First-principles data

crystal & symmetry & system & theory & remark & result \\
\hline
α-cristobalite SiO2(101) with 4.9 single silanols per nm² & - & band of the antisymmetric Mo-Cl stretch of Cl bonded to Mo (the higher in wavenumber of 2 such; one mode per cell) at the reacting site before the step O-MoCl4* + AlEt3 → O-MoEtCl3* + AlEt2Cl (earlier: MoCl5 binds at O-H and loses Cl as HCl), 1.6 nm² cell & rev-vdW-DF2 & such values missed their lab check in r2SCAN+rVV10 & harm. freq. 423 cm^-1 \\
otherwise H-covered Si(110) & - & band of the bend of SiH bonded to three Si (mixed with the bend of SiH bonded to Ge and two Si; 4 modes per cell) beside the reacting site before the step SiH2Cl2(g) → SiH2Cl* + Cl* (at two bonded surface atoms (bare Si and bare Ge)), 1.3 nm² cell & DFT-PBEsol & - & intensity-weighted average harmonic wavenumber 588 cm^-1 \\
β-Si$_3$N$_4$(0001) with NH$_2$ and NH coverages of 6.0 and 6.0 nm⁻² & - & band of the antisymmetric C-H stretch of CH2 bonded to two C (mixed with the antisymmetric C-H stretch of CH3 bonded to C; one mode per cell) at the reacting site after the step N-H* + Si(nPr)(OMe)3 → N-Si(nPr)(OMe)2* + MeOH, cell area 1.5 nm² & rev-vdW-DF2 & such values missed their lab check in r2SCAN+rVV10; the product may have lower forms & harm. freq. 2964 cm^-1 \\
bare Mo(110) & - & band of the antisymmetric deformation of CH3 bonded to N (the lower in wavenumber of 2 such; 2 modes per cell) at the reacting site after the step SiMe3(NMe2) → SiMe3* + NMe2*, 1.1 nm² cell & r2SCAN+rVV10 & such values missed their lab check in r2SCAN+rVV10; the product may have lower forms & intensity-weighted average harmonic wavenumber 1383 cm^-1; harmonic wavenumber after deuteration (H → D) 992 cm^-1 \\
pristine Ru(0001) & - & band of the antisymmetric W-F stretch of F bonded to Ru and W (the lower in wavenumber of 2 such; one mode per cell) at the reacting site before the step WF5* → WF4* + F* (earlier: WF6 dissociates at its bond to F), cell area 1.0 nm² & r2SCAN+rVV10 & such values missed their lab check in r2SCAN+rVV10 & harm. freq. 411 cm^-1 \\
amorphous InGaZnO$_4$ surface carrying 6.9 × 10¹⁴ OH/cm² & - & band of the bend of OH bonded to Ga and In (the lower in wavenumber of 2 such; one mode per cell) at the reacting site after the step O-Si(SiCl3)Cl2* + H2O → O-Si(SiCl3)Cl(OH)* + HCl (earlier: Si2Cl6 binds at O-H and loses Cl as HCl; SiCl3 = trichlorosilyl), cell area 1.2 nm² & rev-vdW-DF2 & such values missed their lab check in r2SCAN+rVV10; one small patch, and a learned potential made the glass; the product may have lower forms & harm. freq. 484 cm^-1 \\
2H-tungsten(IV) selenide & - & oxygen–nitrogen defect pair ($\mathrm{O_{Se}}$–$\mathrm{N_{Se}}$), 2H polytype, at the measured lattice, charge -1, C3v symmetry, local vibrational mode: the 4th highest of 5, 2-fold degenerate & DFT-r2SCAN & - & harm. freq. 435 cm^-1; harmonic vibrational frequency with ¹⁸O substituted for ¹⁶O at the defect O atom 412 cm^-1 \\
zinc-blende GaAs & F-43m & Se on As's site next to interstitial H, charge 0, C3v symmetry, local vibrational mode: the 2nd highest of 2, a bend or wag of H across its bond to Ga, 2-fold degenerate & HSE06 at r2SCAN's lattice & - & ω$_{harm}$ (64-site cell, 1 k-point) 729 cm^-1 \\
tungstenite (tungsten(IV) sulfide) & P6$_3$/mmc, no. 194 & tantalum–nitrogen defect pair ($\mathrm{Ta_{W}}$–$\mathrm{N_{S}}$), 2H polytype, at the measured lattice, charge 0, Cs symmetry, local vibrational mode: the 4th highest of 4, mostly of atoms other than the defect's N, in a phonon gap & DFT-r2SCAN & its lab check passed, but had no case like this & harm. freq. 201 cm^-1 \\
hydroxylated α-Al2O3(0001), with 15.3 bridging OH per nm² & - & band of the bend of CH bonded to two C and Ru (mixed with the C-C stretch of CH bonded to two C and Ru; the 2nd highest in wavenumber of 5 such; 2 modes per cell) at the reacting site after the step O-H* + RuCp2 → O-Ru(C5H5)* + CpH, 1.4 nm² cell & rev-vdW-DF2 & such values missed their lab check in r2SCAN+rVV10; the product may have lower forms & intensity-weighted average harmonic wavenumber 1023 cm^-1 \\
hydroxylated (-111) surface of monoclinic HfO$_2$ with 2.3 terminal OH/nm² and 2.3 bridging OH/nm² & - & band of the bend of OH bonded to two Hf (the higher in wavenumber of 2 such; one mode per cell) at the reacting site before the step O-H* + Ru(EtCp)(dmpd) → O-Ru(EtCp)* + Hdmpd (dmpd = 2,4-dimethylpentadienyl), cell area 1.3 nm² & DFT-PBEsol & such values missed their lab check in r2SCAN+rVV10 & harm. freq. 1147 cm^-1 \\
Ge(100)-(2×1), with one OH and one H on each dimer, and every OH on the same side of the row & - & band of the antisymmetric Hf-N stretch of N bonded to two C and Hf (mixed with the N-C stretch of CH2 bonded to C and N; rock of CH3 bonded to N; one mode per cell) at the reacting site after the step O-H* + Hf(NEtMe)4 → O-Hf(NEtMe)3* + HNEtMe, 1.3 nm² cell & rev-vdW-DF2 & the product may have lower forms & harm. freq. 499 cm^-1 \\
bare Cu(110) & - & band of the symmetric Cu-Cl stretch of Cl bonded to two Cu (one mode per cell) at the reacting site after the step MoO2Cl2 → MoO2Cl* + Cl*, 1.1 nm² cell & r2SCAN+rVV10 & such values missed their lab check in r2SCAN+rVV10; the product may have lower forms & harm. freq. 317 cm^-1 \\
pristine Ir(111) & - & band of the Si-H stretch of SiH2 bonded to three Ir (the higher in wavenumber of 2 such; one mode per cell) at the reacting site before the step SiH3* → SiH2* + H* (earlier: SiH4 dissociates at its bond to H), cell area 1.0 nm² & rev-vdW-DF2 & such values missed their lab check in r2SCAN+rVV10; one H had left the Si atom beforehand, which the equation doesn't show & harm. freq. 2104 cm^-1 \\
hexagonal gallium mononitride & - & nitrogen–iron defect pair ($\mathrm{N_{i}}$–$\mathrm{Fe_{Ga}}$), charge 0, Cs symmetry, local vibrational mode: the highest of 4, mainly a stretch of N-N & DFT-r2SCAN & - & harm. freq. 1286 cm^-1; harmonic LVM frequency (defect nitrogen as ¹⁵N instead of ¹⁴N) 1262 cm^-1; vibrational frequency in the harmonic approximation with an N at 1.32 Å from the defect's N labeled as ¹⁵N rather than ¹⁴N 1268 cm^-1 \\